Calculated properties

r²SCAN, intrinsic part, bands filled at 300 K predicts that Hf₅Sn₃C (P6₃/mcm) has a r2SCAN spin Hall conductivity with spin polarization parallel to the spin current of 193 ħ/e S/cm and a spin-Hall conductivity (SHC) at the r²SCAN level of -330 ħ/e S/cm.
r²SCAN, intrinsic part, bands filled at 300 K gives ScTa4C4 (I4/m) a r2SCAN spin Hall conductivity with spin polarization parallel to the spin current of 302 ħ/e S/cm and a spin-Hall conductivity (SHC) at the r²SCAN level of -538 ħ/e S/cm.
r²SCAN, intrinsic part, bands filled at 300 K gives NbMo (Cmmm) a r2SCAN spin Hall conductivity with spin polarization parallel to the spin current of 74 ħ/e S/cm and a spin-Hall conductivity (SHC) at the r²SCAN level of -462 ħ/e S/cm.
r²SCAN, intrinsic part, bands filled at 300 K predicts that Nb₅Ge₃C (P6₃/mcm) has a r2SCAN spin Hall conductivity with spin polarization parallel to the spin current of 6 ħ/e S/cm and a spin-Hall conductivity (SHC) at the r²SCAN level of -218 ħ/e S/cm.
r²SCAN, intrinsic part, bands filled at 300 K predicts that ScHf2C3 (P-3m1) has a r2SCAN spin Hall conductivity with spin polarization parallel to the spin current of 16 ħ/e S/cm and a spin-Hall conductivity (SHC) at the r²SCAN level of -179 ħ/e S/cm.
r²SCAN, intrinsic part, bands filled at 300 K predicts that 1T-WS2 (P-3m1) has a r2SCAN spin Hall conductivity with spin polarization parallel to the spin current of 239 ħ/e S/cm and a spin-Hall conductivity (SHC) at the r²SCAN level of -205 ħ/e S/cm.
r²SCAN, intrinsic part, bands filled at 300 K predicts that CaHg₃ (P6₃/mmc) has a r2SCAN spin Hall conductivity with spin polarization parallel to the spin current of 57 ħ/e S/cm and a spin-Hall conductivity (SHC) at the r²SCAN level of 519 ħ/e S/cm.
r²SCAN, intrinsic part, bands filled at 300 K predicts that Hf2AlSi2 (Immm) has a r2SCAN spin Hall conductivity with spin polarization parallel to the spin current of 441 ħ/e S/cm and a spin-Hall conductivity (SHC) at the r²SCAN level of -640 ħ/e S/cm.
r²SCAN, intrinsic part, bands filled at 300 K gives RbPd₂Tl₉ (P6/mmm) a r2SCAN spin Hall conductivity with spin polarization parallel to the spin current of 277 ħ/e S/cm and a spin-Hall conductivity (SHC) at the r²SCAN level of -398 ħ/e S/cm.
r²SCAN, intrinsic part, bands filled at 300 K gives Pd7Au4Cd (P-1) a r2SCAN spin Hall conductivity with spin polarization parallel to the spin current of 119 ħ/e S/cm and a spin-Hall conductivity (SHC) at the r²SCAN level of 578 ħ/e S/cm.
r²SCAN, intrinsic part, bands filled at 300 K gives Sr₂Ga₃ (Cmcm) a r2SCAN spin Hall conductivity with spin polarization parallel to the spin current of 30 ħ/e S/cm and a spin-Hall conductivity (SHC) at the r²SCAN level of 24 ħ/e S/cm.
r²SCAN, intrinsic part, bands filled at 300 K predicts that Chevrel-phase Mo₃S₄ has a r2SCAN spin Hall conductivity with spin polarization parallel to the spin current of 53 ħ/e S/cm and a spin-Hall conductivity (SHC) at the r²SCAN level of -131 ħ/e S/cm.
r²SCAN, intrinsic part, bands filled at 300 K gives La₇Ir₅ (C2/m) a r2SCAN spin Hall conductivity with spin polarization parallel to the spin current of 126 ħ/e S/cm and a spin-Hall conductivity (SHC) at the r²SCAN level of 431 ħ/e S/cm.
r²SCAN, intrinsic part, bands filled at 300 K gives Pd₃Te₂ (Cmcm) a r2SCAN spin Hall conductivity with spin polarization parallel to the spin current of 81 ħ/e S/cm and a spin-Hall conductivity (SHC) at the r²SCAN level of 187 ħ/e S/cm.
r²SCAN, intrinsic part, bands filled at 300 K predicts that monoclinic BaBiO₃ (C2/m) has a r2SCAN spin Hall conductivity with spin polarization parallel to the spin current of 1 ħ/e S/cm and a spin-Hall conductivity (SHC) at the r²SCAN level of -3 ħ/e S/cm.
r²SCAN, intrinsic part, bands filled at 300 K predicts that Nb₅Si₃ (I4/mcm) (remark: two meshes differ by 31) has a r2SCAN spin Hall conductivity with spin polarization parallel to the spin current of 15 ħ/e S/cm.
r²SCAN, intrinsic part, bands filled at 300 K gives NiAs-type TiAs (P6₃/mmc) a r2SCAN spin Hall conductivity with spin polarization parallel to the spin current of 19 ħ/e S/cm and a spin-Hall conductivity (SHC) at the r²SCAN level of -143 ħ/e S/cm.
r²SCAN, intrinsic part, bands filled at 300 K predicts that Ca₄Au₅Ge₃ (Cm) has a r2SCAN spin Hall conductivity with spin polarization parallel to the spin current of 124 ħ/e S/cm and a spin-Hall conductivity (SHC) at the r²SCAN level of 87 ħ/e S/cm.
r²SCAN, intrinsic part, bands filled at 300 K predicts that La₃Sn₄ (Cmcm) has a r2SCAN spin Hall conductivity with spin polarization parallel to the spin current of 36 ħ/e S/cm and a spin-Hall conductivity (SHC) at the r²SCAN level of -65 ħ/e S/cm.
r²SCAN, intrinsic part, bands filled at 300 K gives Ti₄O (P2/c) a r2SCAN spin Hall conductivity with spin polarization parallel to the spin current of 17 ħ/e S/cm and a spin-Hall conductivity (SHC) at the r²SCAN level of -32 ħ/e S/cm.
r²SCAN, intrinsic part, bands filled at 300 K predicts that Sc₂RuAu (Fm3̄m) has a r2SCAN spin Hall conductivity with spin polarization parallel to the spin current of 0 ħ/e S/cm and a spin-Hall conductivity (SHC) at the r²SCAN level of -156 ħ/e S/cm.
r²SCAN, intrinsic part, bands filled at 300 K predicts that LaS₅ (Cmcm) has a r2SCAN spin Hall conductivity with spin polarization parallel to the spin current of 69 ħ/e S/cm and a spin-Hall conductivity (SHC) at the r²SCAN level of 74 ħ/e S/cm.
r²SCAN, intrinsic part, bands filled at 300 K gives NaCl-type YBi a r2SCAN spin Hall conductivity with spin polarization parallel to the spin current of 0 ħ/e S/cm and a spin-Hall conductivity (SHC) at the r²SCAN level of 14 ħ/e S/cm.
r²SCAN, intrinsic part, bands filled at 300 K gives Hf₃GeN (Cmcm) a r2SCAN spin Hall conductivity with spin polarization parallel to the spin current of 103 ħ/e S/cm and a spin-Hall conductivity (SHC) at the r²SCAN level of -590 ħ/e S/cm.
r²SCAN, intrinsic part, bands filled at 300 K gives GaSnBi (I4mm) a r2SCAN spin Hall conductivity with spin polarization parallel to the spin current of 334 ħ/e S/cm and a spin-Hall conductivity (SHC) at the r²SCAN level of 1325 ħ/e S/cm.
r²SCAN, intrinsic part, bands filled at 300 K gives Sr2Rh2Zn (Immm) a r2SCAN spin Hall conductivity with spin polarization parallel to the spin current of 183 ħ/e S/cm and a spin-Hall conductivity (SHC) at the r²SCAN level of 272 ħ/e S/cm.
r²SCAN, intrinsic part, bands filled at 300 K predicts that ScZrBi (I4/mmm) has a r2SCAN spin Hall conductivity with spin polarization parallel to the spin current of 69 ħ/e S/cm and a spin-Hall conductivity (SHC) at the r²SCAN level of 21 ħ/e S/cm.